Relaxed structures from a DFT study of the reaction RhCl(CO)2* → RhCl(CO)* + CO* on Rh(211) precovered with 7.5 O per nm²

They can include metastable forms and reference structures, such as a clean host or a free molecule. Learned potentials proposed many of the starting structures, and made any amorphous part.

A slab (O8Rh72), relaxed in rev-vdW-DF2 with the first 36 atoms held:
80
Lattice="10.4379 0 0 -2.0876 10.227 0 0 0 25" pbc="T T F"
Rh 9.394 0.852 6
Rh 7.307 2.557 6
Rh 5.219 4.261 6
Rh 3.131 5.966 6
Rh 1.044 7.67 6
Rh -1.044 9.375 6
Rh 3.479 0 6.778
Rh 1.392 1.704 6.778
Rh -0.696 3.409 6.778
Rh 7.654 5.114 6.778
Rh 5.567 6.818 6.778
Rh 3.479 8.523 6.778
Rh 5.915 0.852 7.556
Rh 3.827 2.557 7.556
Rh 1.74 4.261 7.556
Rh -0.348 5.966 7.556
Rh 8.002 7.67 7.556
Rh 5.915 9.375 7.556
Rh 0 0 8.334
Rh 8.35 1.704 8.334
Rh 6.263 3.409 8.334
Rh 4.175 5.114 8.334
Rh 2.088 6.818 8.334
Rh 0 8.523 8.334
Rh 2.436 0.852 9.112
Rh 0.348 2.557 9.112
Rh 8.698 4.261 9.112
Rh 6.611 5.966 9.112
Rh 4.523 7.67 9.112
Rh 2.436 9.375 9.112
Rh 6.959 0 9.89
Rh 4.871 1.704 9.89
Rh 2.783 3.409 9.89
Rh 0.696 5.114 9.89
Rh -1.392 6.818 9.89
Rh 6.959 8.523 9.89
Rh 9.391 0.849 10.646
Rh 5.216 4.252 10.639
Rh 3.133 5.967 10.608
Rh 1.036 7.665 10.639
Rh 7.3 2.554 10.659
Rh -1.045 9.368 10.659
Rh 1.378 1.696 11.411
Rh 9.736 3.394 11.411
Rh 7.645 5.112 11.39
Rh 5.562 6.798 11.421
Rh 3.46 8.514 11.421
Rh 1.392 10.217 11.39
Rh 5.924 0.836 12.185
Rh 3.789 2.533 12.2
Rh 1.737 4.258 12.161
Rh -0.363 5.924 12.2
Rh 7.985 7.676 12.185
Rh 5.914 9.374 12.21
Rh 8.315 1.674 13.023
Rh 6.202 3.378 13.007
Rh 4.152 5.132 12.985
Rh 2.111 6.799 12.985
Rh -0.018 8.456 13.007
Rh 8.328 10.187 13.023
Rh 4.476 7.612 13.673
Rh 6.529 5.973 13.794
Rh 2.459 9.295 13.794
Rh 2.481 0.857 13.854
Rh 8.695 4.306 13.854
Rh 0.406 2.625 14.058
Rh 4.844 1.777 14.488
Rh 2.922 3.48 14.487
Rh 0.739 5.262 14.487
Rh -1.314 6.805 14.489
Rh 6.941 8.522 14.647
Rh 4.874 10.209 14.647
O 0.693 0.769 14.653
O 8.967 2.536 14.652
O 6.841 4.221 14.66
O 0.681 9.25 14.661
O 5.222 0.149 15.461
O 7.453 6.851 15.46
O 1.321 3.747 15.56
O 6.485 10.072 15.584
